compound; system; functional; remark; mean Cl-Ga ICOHP for added Cl bonded to 1 Ga [eV]; mean chlorine–gallium bond order (ICOBI) for added chlorine bound to 1 Ga
GaN(0001) with a mixed termination of 75% Ga–NH₂ and 25% Ga–NH₃, after Cl replaces 2.9 × 10¹⁴ NH₂ per cm²; 1.05 nm² surface cell; r²SCAN+rVV10; "from a provisional projection; the polar slab has an unscreened field"; -5.75; 0.70